Simulation summary

compound; space group; case; measured; method; result
HgBeTe2; I-42d; -; -; r2SCAN+rVV10; volume 27.9 Å³ per atom
In2Te2Se; Cc, monoclinic; -; -; r2SCAN+rVV10; bulk modulus 24 GPa
MnAs; Fm-3m, cubic; -; MnAs (hexagonal, P63/mmc): density 6.2 g/cm³ (X-ray diffraction); r2SCAN; "density 6.04 g/cm³; energy above competing phases 49 meV/atom; cohesive energy 3.45 eV/atom; states at Fermi level 0.30 per eV per atom"
Ge3I4Br2; Fdd2, orthorhombic; -; -; HSE06; calculated band gap 2.70 eV
GdCuCd7Zn7Te8Se8; Cm, monoclinic; -; -; r2SCAN+rVV10; volume 27.9 Å³ per atom
CsYTe4; P4/nbm, tetragonal; (111)-oriented surface; -; r2SCAN+rVV10; surface energy 0.44 J/m²
AgTiO2F; I4/mcm; -; -; r2SCAN; net magnetic moment 0.00 μB per atom
Mn6AlSi; P4/mmm, tetragonal; (100)-oriented surface; -; r2SCAN; surface energy 1.98 J/m²
Hg3In2Te2O12; Pn-3, cubic; -; -; r2SCAN+rVV10; bulk modulus 169 GPa
YGaS2; R-3m, rhombohedral; -; -; r2SCAN; net magnetic moment 0.00 μB per atom
ScTa4C4; I4/m; -; -; r2SCAN; formation energy -0.79 eV per atom
NaTi2TaN4; P6_3/mmc, hexagonal; nonmagnetic calculation; -; r2SCAN; formation energy -1.45 eV per atom